DFT results

Crystal  Space group  Case  Method  Remark  Substitution energy [eV]
tetragonal InGaPAs  No. 115  Ga-site Pb, under +1.5% of biaxial strain in the (001) plane (on the ordered crystal's own axes), 1 in 8  DFT-PBE  doubtful: it includes the strain energy of another functional's geometry  1.6
trigonal Nb<sub>2</sub>SSe<sub>3</sub>  No. 156  S-site As, 1 in 4  PBE+D2  doubtful: it includes the strain energy of another functional's geometry  1.9
PbSiC2  P-4m2  In substituting for Pb, 1 in 8  DFT-PBEsol  -  -0.5
rhombohedral Ge<sub>3</sub>Si<sub>3</sub>N<sub>8</sub>  No. 166  Si-site Ga, 1 in 6  DFT-PBE  doubtful: it includes the strain energy of another functional's geometry  3.7
trigonal PtSeTe  No. 156  Se-site As, 1 in 9  PBE+D3(BJ)  -  0.2
trigonal ZrSnSSe<sub>3</sub>  No. 156  S-site Br, 1 in 4  DFT (LDA)  -  -0.2
HfZrS2Se2  P-3m1  Cl substituting for Se, 1 in 8  PBE+D3(BJ)  -  -0.6
InS  P63/mmc  Pb substituting for In, 1 in 16  optB86b-vdW  doubtful: it includes the strain energy of another functional's geometry  1.4
trigonal Al<sub>2</sub>PAs  No. 156  P-site Te, under +1.2% of biaxial strain in the (0001) plane, 1 in 9  PBEsol+D3(BJ)  doubtful: it includes the strain energy of another functional's geometry  1.1
Ca4In2N  I41/amd  Se substituting for N, 1 in 4  DFT (r2SCAN)  -  -0.6
TaSe<sub>2</sub> (tantalum diselenide)  -  Se-site Bi in a sheet, 1 in 24  SevenNet-l3i5 (machine-learned potential)  -  1.4
rock-salt ZrN  Fm-3m  C substituting for N, 1 in 16  SevenNet-0 (machine-learned potential)  -  1.3
trigonal Hf<sub>3</sub>Zr<sub>2</sub>Se<sub>10</sub>  No. 164  Se-site P (site 1 of 5), 1 in 30  r²SCAN+D3(BJ)  -  2.2
Hf2S2SeTe  P3m1  Y substituting for Hf (6-fold site), 1 in 8  rVV10  -  -0.5
triclinic Ir<sub>3</sub>Te<sub>4</sub>Se<sub>4</sub>  No. 2  Se-site Br (3-fold site), 1 in 12  SevenNet-0 (machine-learned potential)  -  0.2
monoclinic Al<sub>4</sub>Hf<sub>2</sub>C<sub>5</sub>  No. 12  Hf-site Ta, 1 in 6  vdW-DF-cx  doubtful: it includes the strain energy of another functional's geometry  0.8